Computed values

* Li2CaSiO4 (space group I-42m): an optimally tuned hybrid (PBE-based) calculated energy difference ΔE$_{g}$ between the smallest direct and fundamental band gaps using the optimally tuned (OT) hybrid 0.49 eV, tuned fraction of short-range exact exchange 34.4 %, spread of the Wannier function used for tuning 1.01 Å²
* PbSbO2Cl (space group Cmcm): derived from AMSET without the carriers' screening of phonons (r²SCAN's bands fitted to HSE06's, with spin-orbit coupling), and from the phonons' Boltzmann equation (r²SCAN+rVV10) figure of merit zT at 600 K and optimal hole doping, with κ$_{l}$ scaled from its 300 K value 0.118
* dizinc stannate (space group R$\bar{3}$, rhombohedral): HSE06 cell volume per atom 13.1 A^3/atom
* Zr2SiSb3 (space group P-4m2): r²SCAN compression modulus 101 GPa
* CdGaSbTe (space group R3m), temperature: 300: Boltzmann equation in r²SCAN+rVV10 orientation-averaged phonon thermal conductivity at 300 K from r²SCAN Boltzmann transport calculations 7.00 W/m·K, κ$_{lat}$ along the lowest-conductivity axis (T = 300 K, BTE, r²SCAN) 6.07 W/m·K, highest-to-lowest directional ratio of lattice thermal conductivity κ$_{l}$ at 300 K obtained by solving the BTE with r2SCAN force constants 1.23, r2SCAN+vdW average phonon linewidth-to-frequency ratio at 300 K 1.3 %
* Pt$_{2}$CoTi (space group P4/mmm, tetragonal): r²SCAN largest atom-resolved magnetic moment 1.75 Bohr magnetons, μ_0M_s 0.00 T, Fermi-level spin polarization magnitude 0.00 %, FM stabilisation energy against the most favourable competing order -66 meV per magnetic atom
* CdHg$_{3}$Te$_{4}$ (space group P$\bar{4}$3m, cubic): r²SCAN+rVV10 cell volume per atom 34.7 A^3/atom
* Mn$_{2}$WB$_{4}$ (space group Immm, orthorhombic), (114) surface plane: r²SCAN work function 4.40 eV
* CrV$_{6}$Si (space group Pm$\bar{3}$, cubic): r²SCAN formation energy from the elements -0.24 eV atom⁻¹
* Ta$_{3}$HfN$_{4}$ (space group Pm$\bar{3}$m, cubic): r²SCAN modulus of rigidity (G) 140 GPa, Young modulus 367 GPa
* La2Zn15Al2 (space group R-3m): r²SCAN formation energy from the elements -0.30 eV atom⁻¹
* Sc6Ni16Ge7 (space group Fm-3m): r²SCAN, at 300 K with vibrations vibrationally corrected r²SCAN volume at 300 K 13.45 A^3/atom
* AlGaAu$_{2}$O$_{4}$ (space group P$\bar{3}$m1, trigonal): r²SCAN net magnetization 0.00 μ_B/atom
* AlIn$_{7}$P$_{8}$ (space group F$\bar{4}$3m, cubic): r²SCAN, static, by perturbation theory largest static nonlinear optical coefficient d for parallel polarisations 63.27 pm/V, static Kurtz–Perry effective NLO coefficient d$_{KP}$ 46.31 pm/V
* Ba$_{2}$Cu$_{7}$As$_{6}$O$_{24}$ (space group P$\bar{1}$, triclinic): HSE06 κ-weighted median phonon MFP (HSE06, BTE, 300 K) 18.8 nm, Γ$_{4ph}$/Γ$_{total}$ of heat-carrying modes (300 K, BTE, HSE06) 17.7 %
* zinc orthosilicate-III (space group Pnma, orthorhombic), temperature: 300: Boltzmann equation in PET-MAD, on a structure that the potential relaxed and DFT didn't off-diagonal fraction κ$_{OD}$/κ$_{L}$ at 300 K (phonon Boltzmann transport, MLFF) 1.91 %, MLIP-BTE ratio of four-phonon to total scattering for heat-conducting modes at T = 300 K 8.5 %, κ-weighted median phonon MFP (MLIP, BTE, 300 K) 88.5 nm, κ$_{L}$ along a at 300 K (MLIP, BTE) 8.47 W/m·K, bb component of the lattice thermal conductivity tensor at 300 K (BTE with MLIP force constants) 11.25 W/m·K, κ$_{L}$,c(300 K) from MLIP + phonon BTE 11.99 W/m·K